Calculated properties

According to DFT-LDA, the (100) face of CuIrZr in Cmcm (film thickness 4.2 Å) has a density of states within about 0.2 eV of the Fermi level of 0.758 states/eV per atom.

At the r2SCAN+SOC level, Heusler AlPd2Ti in Fm-3m shows a density of states within about 0.2 eV of the Fermi level of 0.795 states/eV per atom and a mean Fermi velocity of 3.224 10⁵ m/s.

According to HSE06 hybrid DFT, Na substituting for Hf in HfTa3C2 in P-3m1 (16.7% Na) has a density of states within about 0.4 eV of the Fermi level of 0.321 states/eV per atom.

According to DFT-LDA, the (001) face of KNO2 in P21/c (film thickness 10.1 Å) has an electron affinity of 2.73 eV.

At the OFR2 level, P(Sn) in kesterite SnZnCu2Se4 in I-4 (1 of 4 replaced) (remark: doubtful: it includes the strain energy of another functional's geometry) shows a substitution energy of 1.71 eV.

According to DFT (PBEsol), the (110) surface of Cs2KRhCl6 in Fm-3m (7.4 Å film) has a surface energy of 0.19 J/m².

At the rVV10 level, Se(As) in SrAsH in P21/m (1 of 16 replaced) shows a calculated widest gap near the Fermi level of 0.502 eV and a calculated gap between filled and empty levels of 0.000 eV.

According to HSE06 hybrid DFT, the (100) surface of TiMo8 in C2/m (12.0 Å film) has a density of states within about 0.2 eV of the Fermi level of 0.430 states/eV per atom.